First-principles data

crystal & symmetry & system & functional & remark & relative change in volume ΔV/V$_0$ [%] \\
\hline
LaLuCu2O6 & R32 & at 12 GPa & r²SCAN & - & -5.513 \\
AgIn$_8$ & I4/mmm & at 4 GPa & r²SCAN & - & -6.757 \\
Ti$_4$CoCu$_8$Al$_3$ & P4/mmm & at 16 GPa & r²SCAN & - & -8.847 \\
xenon(IV) fluoride & I4/m & at 8 GPa & HSE06+D3 & - & -24.83 \\
C32H16O6 & P21/c & at 1 GPa & r2SCAN+D3(BJ) & doubtful: two programs disagree under rVV10 & -6.045 \\
C$_3$H$_6$S & P2$_1$/c & at 3 GPa & rVV10 & - & -15.95 \\
Ba$_2$SrRuS$_6$ & I4/m & at 3 GPa & PBEsol & - & -4.314 \\
Y$_3$CoZn$_2$ & P4/mmm & at 3 GPa & PBEsol & - & -3.658 \\
TiMnO$_3$-II & - & at 5 GPa & r²SCAN & - & -2.618 \\
Pb$_3$ZrTi$_2$O$_9$ & P4/mmm & at 1.5 GPa & r²SCAN & - & -0.811 \\
Cd$_3$Zn$_2$Se$_3$Te$_2$ & R3m & at 4 GPa & r²SCAN & - & -5.221 \\
GeSb2Se2Te2 & R-3m & at 0.5 GPa & r²SCAN & - & -0.904 \\